Simulation summary

Formula  Symmetry  Theory  Interband ε2 (0.5 eV)  Interband ε2 (0.75 eV)  Interband ε2 (1 eV)  Interband ε2 (1.25 eV)  Interband ε2 (1.5 eV)  Interband ε2 (2 eV)
CoIr2Ga3  P4/mmm  r²SCAN  35  21  21  30  27  18